Task: estimate the r2SCAN result for the hcp Ru(0001) / 12 atomic planes of O-terminated rutile RuO2(100) / hcp Ru(0001) junction (listed from the bottom up, matched at 12:5:12 surface cells, strained by up to 3%, close-packed rows parallel) (remark: this method missed its lab check; an idealized interface; a layer is distorted or partly rebuilt; a lower structure may exist).
Answer: Wa of the upper Ru/RuO2 interface 2.38 J/m2

Q: What does PBEsol ΔSCF on r²SCAN+rVV10 geometries give for a surface N atom (bonded to 2 H and Si, and to B of the adsorbate; donating an H bond to N; level with the adsorbate-free surface's top heavy atom) beside intact adsorbed BF3 on NH2- and NH-covered beta-phase Si3N4(0001) (6.0 and 6.0 per nm², respectively) (coverage 0.67 per nm²) (remark: its lab check passed, but had no case like this)?
A: The EB(N 1s) (adsorbate-free surface E_vac = 0, calibrated to one experimental line) is 403.51 eV and the N 1s relative binding energy (substrate line set to zero) is 2.96 eV.

Q: What does PBEsol on HSE06 geometries give for the model's 72 O atoms bonded to two Si in the amorphous SiO2 in a stack of SiO2 on unstrained Si0.5Ge0.5(001) (remark: atoms' shifts narrowly missed their lab check; one small model of the interface; the alloy is an ordered stand-in)?
A: The mean initial-state O 1s binding energy shift relative to the average in the amorphous SiO2 interior is -0.02 eV, the lowest initial-state O 1s BE shift with respect to the average line position inside the a-SiO2 is -0.28 eV and the maximum O 1s binding-energy shift in the initial-state approximation, referenced to the mean in the amorphous SiO2 interior is 0.23 eV.

Task: estimate the r²SCAN+rVV10//rev-vdW-DF2 result for CH3CHOH(ads) → CH2CHOH(ads) + H(ads) on the Ni(111) surface (remark: not checked against measurements).
Answer: energy change of the surface reaction, each species adsorbed on its own -0.29 eV

Task: estimate the rev-vdW-DF2 result for MoOF(ads) → MoO(ads) + F(ads) on the Mo(321) surface (remark: this method missed its lab check).
Answer: forward activation barrier from the adsorbed reactant 0.45 eV

Q: What does PBEsol give for SrTiO3 (perovskite, 8 f.u.) with Y-for-Ti substitution (×1) and interstitial H (×1) (lowest arrangement found, stress-free, space group P1, pseudocubic axes a ≤ b ≤ c, single domain at 0 K and fixed strain) (remark: the same calculation in r2SCAN+rVV10 missed its lab check; the cell is polar, so this may be a frozen ferroelectric's response; omits the quantum motion that keeps real SrTiO3 non-polar)?
A: The mean static relative permittivity is 60.6, the static relative permittivity along the a axis is 65.5, the total (electronic + ionic) dielectric constant along b is 79.9 and the total (ionic + electronic) dielectric constant in the c direction is 36.4.

Task: estimate the HSE06 + one-dimensional multiphonon theory result for selenium on the oxygen site (Se_O) in α-quartz silicon dioxide (P3221, #154) (net spin 1 μB at charge -1 and 0 μB at charge -2, in a metastable form at charge -1) (remark: one charge is never the lowest (negative U); the repulsion is overstated; such values missed their lab check badly, and real capture can be far faster).
Answer: electron-capture cross section of the -1 charge state at room temperature, direct multiphonon process 3e-24 cm², electron-capture cross section of the -1 charge state at 450 K, direct multiphonon process 4.1e-23 cm², direct multiphonon rate coefficient for electron capture at room temperature into the defect with initial charge q = -1 5e-17 cm³/s and Eσ for electron capture near 300 K, initial charge state q = -1 0.16 eV

Task: estimate the B2GP-PLYP-D3(BJ)//ωB97X-D3(BJ) result for the gas-phase dissociation EtCOOH → CH2C(O)OH + CH3 (parent molecule: propionic acid) (remark: not checked against measurements).
Answer: ΔE_diss(0 K) 3.59 eV